BaSn3O4 (space group P-62c) / r²SCANh / volume: 19.4 Å³ per atom
kesterite-type copper zinc germanium sulfide / r2SCAN meta-GGA / volume: 18.5 Å³ per atom
Hf7RuO16 (space group P1) / r2SCAN meta-GGA / volume: 11.1 Å³ per atom
Al6ON5Cl (space group Cc) / r²SCAN+rVV10 / volume: 12.1 Å³ per atom
IrGa2Al (space group P63/mmc) / r2SCAN meta-GGA / volume: 15.7 Å³ per atom
Na6O(SeO4)2 (space group Fm-3m) / r2SCAN meta-GGA / volume: 14.2 Å³ per atom
Fe2MnGa (space group P21/m) / r2SCAN meta-GGA / volume: 12.7 Å³ per atom
CuAu-ordered GaAlAs2 (space group P-4m2) / HSE06 hybrid DFT / volume: 22.9 Å³ per atom
ZrW2B3 (space group Cmcm) / r2SCAN meta-GGA / volume: 11.2 Å³ per atom
NaMgAl13Te20 (space group P1) / r²SCAN+rVV10 / volume: 32.0 Å³ per atom
LiTlBa2Mg4W2O8(PO4)4 (space group R3) / r2SCAN meta-GGA / volume: 12.8 Å³ per atom
Mg3FeO4 (space group Pm-3m) / r2SCAN meta-GGA / volume: 9.5 Å³ per atom